Calculated properties

Within RPBE ΔSCF on r2SCAN+rVV10 geometries, a surface W atom (bonded to 10 W, and to Si and Cl of the adsorbate; 0.1 Å above the adsorbate-free surface's top heavy atom) beside reacted SiH3Cl (split into SiH3 (on W) and Cl (on W)) on bare W(110) (coverage 0.88 per nm²) (remark: its lab check passed, but had no case like this; other products may be lower) is found to have a core-level W 4f7/2 binding energy (from the Fermi level, calibrated to one measured line) of 31.23 eV and a core-level W 4f7/2 binding-energy shift (relative to the substrate's own line) of -0.16 eV.